| formula | symmetry | functional | enthalpy of formation [eV atom⁻¹] |
|---|---|---|---|
| triclinic Al2CoNb9O48Sc9Ta3 | P1, No. 1 | r2SCAN | -3.23 |
| cubic Ba23O48ReTlW7 | F-43m, No. 216 | r2SCANh | -2.73 |